DFT results

cadmium chloride CdCl2, sulfur substitutional on chlorine in a sheet, 1-in-24 replacement by r2SCAN => substitution energy E_sub 2.70 eV
SiC (R-3m, rhombohedral), gallium substitutional on silicon, 1-in-14 replacement by LDA => substitution energy E_sub 1.44 eV
Ga3Al2P3As2 (Cm, monoclinic), silicon substitutional on arsenic (next to 3 Al and 1 Ga), 1-in-6 replacement by PET-MAD-S 1.6 (machine-learned potential) => substitution energy E_sub 1.98 eV
molybdenum vanadium sulfide MoVS4 (P-6m2, hexagonal), phosphorus substitutional on sulfur (next to 3 Mo), 1-in-16 replacement by LDA (remark: doubtful: it includes the strain energy of another functional's geometry) => substitution energy E_sub 2.05 eV
HfTe2, P substituting for Te in a sheet, 1 in 24 by PBE (remark: doubtful) => substitution energy E_sub 0.44 eV
MoTaS2Se2 (P-6m2), Cl substituting for S, 1 in 8 by r2SCAN+rVV10 (remark: doubtful: it includes the strain energy of another functional's geometry) => substitution energy E_sub -0.70 eV
HfTaNbC3 (I4mm), W substituting for Nb, 1 in 5 by MACE-MPA-0 (machine-learned potential) => substitution energy E_sub 1.18 eV
4H-Ge (P63/mmc), In substituting for Ge (site 1 of 2), 1 in 32 by SevenNet-0 (machine-learned potential) => substitution energy E_sub 0.40 eV
SnSi3O8 (Immm), Bi substituting for Sn, 1 in 4 by PBEsol => substitution energy E_sub 4.52 eV
A15 Ti3Ir (Pm-3n), Pt substituting for Ir, 1 in 8 by optB88-vdW (remark: doubtful: it includes the strain energy of another functional's geometry) => substitution energy E_sub -0.36 eV
In2AlAsSb2 (P3m1, trigonal), cadmium substitutional on aluminum, 1-in-4 replacement by LDA (remark: doubtful: it includes the strain energy of another functional's geometry) => substitution energy E_sub 0.49 eV
nickel platinum silicide Ni3PtSi4 (Pm, monoclinic), cobalt substitutional on nickel (site 2 of 3), 1-in-12 replacement by r2SCAN => substitution energy E_sub -0.08 eV
ordered W0.5Mo0.5O3 (Pm, monoclinic), tantalum substitutional on tungsten, 1-in-4 replacement by rVV10 (remark: doubtful) => substitution energy E_sub -0.13 eV
tantalum niobium molybdenum phosphide TaNbMo4P6 (Cm, monoclinic), antimony substitutional on phosphorus (site 2 of 3), 1-in-12 replacement by PBEsol => substitution energy E_sub 2.65 eV
ordered Ta0.5Nb0.5Ga3 (P4/mmm, tetragonal), cadmium substitutional on gallium (next to 8 Ga and 4 Ta), 1-in-24 replacement by r2SCAN => substitution energy E_sub 1.03 eV
lanthanum iron aluminum oxide La2FeAlO6 (R-3, rhombohedral), magnesium substitutional on iron, 1-in-4 replacement by PW91 (remark: doubtful: it includes the strain energy of another functional's geometry) => substitution energy E_sub -3.27 eV